Computed values

Crystal	System	Functional	Remark	Oxygen–zinc bond length [angstrom]	min. O-Ga bond distance [angstrom]	Largest bond length d(O–Ga) [angstrom]	Length of the O-Zn bond to the adsorbed species [angstrom]
amorphous InGaZnO4 with 6.9 OH per nm²	surface O atom (bonded to Zn and 2 Ga, and to Zn of the adsorbate; 0.6 Å below the adsorbate-free surface's top heavy atom) beside the adsorbed product of the step O-H* + ZnEt2 → O-ZnEt* + C2H6, coverage 0.86 per nm²	r2SCAN+rVV10	one small patch, and a learned potential made the glass; the surface is metastable, as it has a lower form; the product may have lower forms	1.91	1.93	2.04	2.12